First-principles data

Compound	Space group	Method	Mean atoms-in-molecules (AIM) basin volume for Y [Å^3]	Mean atoms-in-molecules (AIM) basin volume for Ni [Å^3]	Mean atoms-in-molecules (AIM) basin volume for B [Å^3]
BNi<sub>3</sub>Y	No. 74	DFT (r2SCAN)	15.2	14.5	8.6